Calculations on Cu₂NiSnSe₄ [#82] (biaxially strained by +1.5% in the (110) plane) with PET-OMat-S (machine-learned potential) yield an energy relative to the unstrained cell of 2.714 meV/atom and a mean in-plane stress, positive in tension of 1.290 GPa.